According to PET-MAD-S 1.6+D3(BJ) (machine-learned potential), half-Heusler YPtBi (uniaxial strain ∥ [111]: +2%, transverse dimensions constant) has a strain energy E<sub>s</sub> of 4.467 meV per atom and a σ (uniaxial, tension positive) of 2.821 GPa.

According to PET-OMat-S (machine-learned potential), TaNb3As2P2 [Cm] (+1.6% uniaxial strain along [100]) has a strain energy E<sub>s</sub> of 2.501 meV per atom and a σ (uniaxial, tension positive) of 2.942 GPa.

According to PET-OMat-S (machine-learned potential), SnSi2O6 [C222] (+3% uniaxial strain along [010], other dimensions held) has a strain energy E<sub>s</sub> of 4.250 meV per atom and a σ (uniaxial, tension positive) of 2.836 GPa.

At the SevenNet-l3i5 (machine-learned potential) level, Ga<sub>2</sub>S<sub>2</sub>Te [I4<sub>1</sub>md] (under biaxial strain of +2.4% in the (001) plane) shows a strain energy E<sub>s</sub> of 4.808 meV per atom and an avg. in-plane stress (+ = tension) of 1.149 GPa.

At the r2SCAN level, HfSnGe4Si2O16 [Cm] (-2% biaxial strain in the (100) plane) shows a strain energy E<sub>s</sub> of 14.31 meV per atom and an avg. in-plane stress (+ = tension) of -11.40 GPa.

At the SevenNet-l3i5 (machine-learned potential) level, Au2SrSnO4 [P-3m1] (+1.2% biaxial strain in the (10-10) plane) shows a strain energy E<sub>s</sub> of 2.041 meV per atom and an avg. in-plane stress (+ = tension) of 1.522 GPa.

At the Stillinger-Weber (force field) level, ordered Cd<sub>0.5</sub>Hg<sub>0.5</sub>Se [P-4m2] (under biaxial strain of -0.5% in the (001) plane) shows a strain energy E<sub>s</sub> of 0.342 meV per atom and an avg. in-plane stress (+ = tension) of -0.390 GPa.

According to MACE-MPA-0 (machine-learned potential), ordered HfGe<sub>0.5</sub>Si<sub>0.5</sub>O<sub>4</sub> [I-4] (+3% axial strain in the [100] direction) has a strain energy E<sub>s</sub> of 8.774 meV per atom and a σ (uniaxial, tension positive) of 9.235 GPa.